Simulation summary

According to r²SCAN + harmonic transition-state theory, O vacancy close to the Ge(001)/HfO2 interface (2.4 Å into the amorphous HfO2 from interface 1, the upper (001) face of Ge against HfO2, total charge +1, reaction: H in the O vacancy → the vacancy + H on a nearby anion) (remark: one path at one site in one model; more than one step, with one saddle converged; only H's modes are counted; no tunnelling; not checked against measurements) has a factor by which the forward reaction is faster with hydrogen than with deuterium at 125 °C of 1.9, a factor by which the forward reaction is faster with hydrogen than with deuterium at 400 °C of 1.6, a hydrogen/deuterium rate ratio of the back reaction at 125 °C of 4.8 and a hydrogen/deuterium rate ratio of the back reaction at 400 °C of 2.7.
At the r²SCAN + harmonic transition-state theory level, a Si dangling orbital (•Si≡Ge2Si) in the near-interface region of HfO2/SiO2 on (001)-oriented Si0.75Ge0.25 strained to the Si lattice (0.6 Å into the Si0.75Ge0.25 from interface 4, the lower (001) face of Si0.75Ge0.25 against SiO2, total charge +1, reaction: Si-H → H in one of that atom's back bonds) (remark: one path at one site in one model; a carrier stays in the bands, so the reacting atoms have another charge; only H's modes are counted; no tunnelling; the same calculation in HSE06 missed its lab check) shows a factor by which the forward reaction is faster with hydrogen than with deuterium at 125 °C of 1.8, a factor by which the forward reaction is faster with hydrogen than with deuterium at 400 °C of 1.6, a hydrogen/deuterium rate ratio of the back reaction at 125 °C of 1.3 and a hydrogen/deuterium rate ratio of the back reaction at 400 °C of 1.4.
At the r²SCAN + harmonic transition-state theory level, an O vacancy near the interface of SiO2 on Ge(001) (0.5 Å into the amorphous SiO2 from interface 1, total charge +1, reaction: Si-H-Ge → Si-Ge + H on a nearby anion) (remark: one path at one site in one model; only H's modes are counted; no tunnelling; not checked against measurements) shows a factor by which the forward reaction is faster with hydrogen than with deuterium at 125 °C of 1.7 and a factor by which the forward reaction is faster with hydrogen than with deuterium at 400 °C of 1.5.
According to r²SCAN + harmonic transition-state theory, an As dangling-bond defect (two Ga back bonds) in the near-interface region of the Al2O3/GaAs(001) stack with As-terminated GaAs (0.7 Å into the GaAs from interface 1, the upper As-terminated (001) face of GaAs against Al2O3, total charge 0, reaction: among the atoms of As• + HCl, a step that breaks Cl-H and forms As-H and Al-Cl) (remark: one path at one site in one model; a more direct path may be much lower; only H's modes are counted; no tunnelling; not checked against measurements) has a factor by which the forward reaction is faster with hydrogen than with deuterium at 125 °C of 1.5 and a factor by which the forward reaction is faster with hydrogen than with deuterium at 400 °C of 1.4.
At the r²SCAN + harmonic transition-state theory level, O vacancy close to the Si(001)/HfSiO4 interface (0.7 Å into the amorphous HfSiO4 from interface 2, the lower (001) face of Si against HfSiO4, total charge +1, reaction: H in the O vacancy → the vacancy + H on a nearby anion) (remark: one path at one site in one model; only H's modes are counted; no tunnelling; not checked against measurements) shows a factor by which the forward reaction is faster with hydrogen than with deuterium at 125 °C of 2.0, a factor by which the forward reaction is faster with hydrogen than with deuterium at 400 °C of 1.7, a hydrogen/deuterium rate ratio of the back reaction at 125 °C of 4.5 and a hydrogen/deuterium rate ratio of the back reaction at 400 °C of 2.6.
At the r²SCAN + harmonic transition-state theory level, regular silicon-oxygen bond near the interface of amorphous HfO2 on amorphous SiO2 (1.3 Å into the amorphous SiO2 from interface 1, total charge 0, reaction: among the atoms of Si-O + HCl, a step that breaks Cl-H and forms O-H and Si-Cl) (remark: one path at one site in one model; a more direct path may be much lower; more than one step, with one saddle converged; only H's modes are counted, with one too many at the saddle; no tunnelling; not checked against measurements) shows a factor by which the forward reaction is faster with hydrogen than with deuterium at 125 °C of 1.2 and a factor by which the forward reaction is faster with hydrogen than with deuterium at 400 °C of 1.1.
According to r²SCAN + harmonic transition-state theory, a regular (non-defect) N atom near the Si3N4-on-Si(001) interface (2.3 Å into the amorphous Si3N4 from interface 2, total charge +1, reaction: H in a bond of the channel → H on the interface's N) (remark: one path at one site in one model; only H's modes are counted; no tunnelling; not checked against measurements) has a factor by which the forward reaction is faster with hydrogen than with deuterium at 125 °C of 2.4, a factor by which the forward reaction is faster with hydrogen than with deuterium at 400 °C of 1.8, a hydrogen/deuterium rate ratio of the back reaction at 125 °C of 5.2 and a hydrogen/deuterium rate ratio of the back reaction at 400 °C of 2.6.
At the r²SCAN + harmonic transition-state theory level, a regular silicon–nitrogen bond near the interface of nitrided SiO2 on silicon(001) (1.5 Å into the amorphous SiO2 from interface 1, total charge 0, reaction: Si-N + HCl → Si-Cl + H-N) (remark: one path at one site in one model; may include a change elsewhere in the stack; only H's modes are counted; no tunnelling; not checked against measurements) shows a factor by which the forward reaction is faster with hydrogen than with deuterium at 125 °C of 2.4, a factor by which the forward reaction is faster with hydrogen than with deuterium at 400 °C of 1.9, a hydrogen/deuterium rate ratio of the back reaction at 125 °C of 4.1 and a hydrogen/deuterium rate ratio of the back reaction at 400 °C of 2.4.
At the r²SCAN + harmonic transition-state theory level, an unbroken Si-O bond near the HfO2-on-Si(001) interface (0.4 Å into the Si from interface 1, the upper (001) face of Si against HfO2, total charge 0, reaction: among the atoms of Si-O + HF, a step that breaks Si-O, Hf-O, O-Hf, O-H, Hf-F, Hf-O, O-Hf, Hf-O and Hf-F and forms Si-F, O-H, O-Hf, O-Hf, Hf-O, Hf-O and O-Hf) (remark: one path at one site in one model; a more direct path may be much lower; may include a change elsewhere in the stack; only H's modes are counted, with one too many at the saddle; no tunnelling; not checked against measurements) shows a factor by which the forward reaction is faster with hydrogen than with deuterium at 125 °C of 2.0, a factor by which the forward reaction is faster with hydrogen than with deuterium at 400 °C of 1.5, a hydrogen/deuterium rate ratio of the back reaction at 125 °C of 2.0 and a hydrogen/deuterium rate ratio of the back reaction at 400 °C of 1.5.
According to r²SCAN + harmonic transition-state theory, a Si dangling bond (backed by two C and one O) near the interface of SiO2 on 3C-SiC(001) (0.8 Å into the 3C-SiC from interface 1, total charge 0, reaction: Si• + H2 → Si-H + H) (remark: one path at one site in one model; the reactants have a lower arrangement; only H's modes are counted; no tunnelling; the same calculation in HSE06 missed its lab check) has a factor by which the forward reaction is faster with hydrogen than with deuterium at 125 °C of 4.3 and a factor by which the forward reaction is faster with hydrogen than with deuterium at 400 °C of 2.7.